{"compound": "Ba2La6Sb7", "space_group": "Fm-3m", "method": "r2SCAN meta-GGA", "formation energy [eV per atom]": -1.2}
{"compound": "TlAsS3", "space_group": "Immm", "method": "r²SCAN+rVV10", "formation energy [eV per atom]": -0.2}
{"compound": "lanthanum dialuminide (LaAl2)", "space_group": "P4/nmm", "lab value": "LaAl2 (Fd-3m): formation enthalpy = -36 kcal/mol (298 K)", "method": "r2SCAN meta-GGA", "formation energy [eV per atom]": -0.5}
{"compound": "ZnIn2Al2O7", "space_group": "R3m", "method": "r2SCAN meta-GGA", "formation energy [eV per atom]": -2.4}
{"compound": "ThCr2Si2-type BaCu2S2", "method": "r2SCAN meta-GGA", "formation energy [eV per atom]": -1.1}
{"compound": "LuBi3O6", "space_group": "R-3", "method": "r2SCAN meta-GGA", "formation energy [eV per atom]": -1.9}
{"compound": "Pd3In3Ga4", "space_group": "Im-3m", "method": "r²SCAN+rVV10", "formation energy [eV per atom]": -0.4}
{"compound": "Rb6Sr3P4S16", "space_group": "P-4", "system": "nonmagnetic calculation", "method": "r²SCAN+rVV10", "formation energy [eV per atom]": -1.3}